First-principles data

Crystal	Theory	Remark	Transition-state energy relative to the adsorbed reactant [eV]
scission of surface-bound SiH2CH3 into surface-bound CH3 and SiH2 on Ru(0001)	optB88-vdW//rev-vdW-DF2	the same calculation in rev-vdW-DF2 missed its lab check; a bond is so stretched that an adsorbate may be little more than its pieces; the barrier may be far too high, as the path may not begin at the reactant's lowest pose	1.06